First-principles data

Ge2Ni7Zn6 [Fd-3m] by DFT (r2SCAN) → Ni RMS displacement per axis at 0 K 0.044 Å, Zn RMS displacement per axis at 0 K 0.042 Å, Ge RMS displacement per axis at 0 K 0.041 Å
aluminium tantalate (AlTaO4) [I4_1md] by DFT (r2SCAN) → max. polar LO freq. 857 1/cm
Al12LaO19 [P6_3mc] by DFT (r2SCAN) (remark: has imaginary modes; without LO-TO splitting) → maximum zone-center phonon frequency (no LO-TO splitting) 815 1/cm
N4SiSnZn2 [I-4], positive charge carriers (holes) by r²SCAN+SOC → 600 K Seebeck coefficient when doped to 1e+18 carriers per cubic centimeter 808 uV/K, 600 K Seebeck coefficient when doped to 1e+19 carriers per cubic centimeter 610 uV/K, 600 K Seebeck coefficient when doped to 1e+20 carriers per cubic centimeter 413 uV/K, 600 K Seebeck coefficient when doped to 1e+21 carriers per cubic centimeter 227 uV/K
BaO5Sr2Ti [Immm], for T = 300 K by DFT (r2SCAN) → a-axis lattice thermal conductivity of a single 100 nm grain 4.1 W/mK, intragranular κ_lat along the b axis (grain size 100 nm) 2.5 W/mK, intragrain lattice thermal conductivity along c for a grain size of 100 nm 1.7 W/mK
MgO7V3 [Pnma] by r²SCAN+U (remark: without LO-TO splitting) → maximum zone-center phonon frequency (no LO-TO splitting) 1070 1/cm
CdSeO4 [Pmn21], electrons by r²SCAN+SOC → 900 K Seebeck coefficient when doped to 1e+18 carriers per cubic centimeter -504 uV/K, 900 K Seebeck coefficient when doped to 1e+19 carriers per cubic centimeter -308 uV/K, 900 K Seebeck coefficient when doped to 1e+20 carriers per cubic centimeter -133 uV/K
Se5Sr6 [C2/m] by HSE06+SOC → undoped Seebeck coefficient along the best-conducting direction at 600 K -422 uV/K, undoped Seebeck coefficient along the best-conducting direction at 900 K -324 uV/K, intrinsic thermopower along the second most conductive direction at 600 K -550 uV/K, intrinsic thermopower along the second most conductive direction at 900 K -403 uV/K, 600 K undoped thermopower along the axis of third-highest σ -529 uV/K, 900 K undoped thermopower along the axis of third-highest σ -370 uV/K